{"compound": "cubic KCl(100) covered by trigonal MgCl₂(0001)", "method": "r²SCAN+rVV10 with HSE06 band edges", "valence band step from the substrate to the film [eV]": -1.90, "conduction band step from the substrate to the film [eV]": -1.49}
{"compound": "Fm-3m NaF(100) on Fm-3m Mg2Sn(110)", "method": "r²SCAN+rVV10 with HSE06 band edges", "valence band step from the substrate to the film [eV]": -7.09, "conduction band step from the substrate to the film [eV]": 1.71}
{"compound": "cubic InP(100) covered by orthorhombic SrHfO₃(010), lattice match 2", "method": "r²SCAN+rVV10 with HSE06 band edges", "valence band step from the substrate to the film [eV]": -1.99, "conduction band step from the substrate to the film [eV]": 2.37}
{"compound": "tetragonal HgCdTe₂(100) [zincblende (110)] covered by cubic Li₂Te(110)", "method": "r²SCAN+rVV10 with HSE06 band edges", "valence band step from the substrate to the film [eV]": -0.657, "conduction band step from the substrate to the film [eV]": 1.83}
{"compound": "rock-salt KF(100) covered by scheelite CaWO₄(001)", "method": "r²SCAN+rVV10 with HSE06 band edges", "valence band step from the substrate to the film [eV]": 1.13, "conduction band step from the substrate to the film [eV]": -1.69}
{"compound": "ε-GaSe(0001) covered by orthorhombic MoO₃(100)", "method": "r²SCAN+rVV10 with HSE06 band edges", "valence band step from the substrate to the film [eV]": -2.79, "conduction band step from the substrate to the film [eV]": -1.36}
{"compound": "tetragonal BaTiO₃(210) covered by hexagonal BeO(101̄0)", "method": "r²SCAN+rVV10 with HSE06 band edges", "valence band step from the substrate to the film [eV]": -1.46, "conduction band step from the substrate to the film [eV]": 4.85}
{"compound": "SiO₂(100) [P4₁2₁2] covered by trirutile Bi₂MgO₆(110)", "method": "r²SCAN+rVV10 with HSE06 band edges", "valence band step from the substrate to the film [eV]": 0.176, "conduction band step from the substrate to the film [eV]": -6.31}